DFT results

[r2SCAN] rhombohedral Al2B3N5 in #160, at 20 GPa: change in volume = -6.118 %
[r2SCAN] trigonal Sc3C2 in #164, at 5 GPa: change in volume = -6.327 %
[r2SCAN] tetragonal Cu2HgPbS4 in #121, at 1 GPa: change in volume = -1.476 %
[r2SCAN] Al2BAs3 in P3m1, at 4.5 GPa: change in volume = -4.692 %
[r2SCAN] tetragonal B2NP in #122, at 3 GPa: change in volume = -1.198 %
[HSE06] trigonal Rb2LiIrI6 in #164, at 1 GPa: change in volume = -9.064 %
[r2SCAN] wulfenite (lead(II) molybdate), at 6 GPa: change in volume = -6.660 %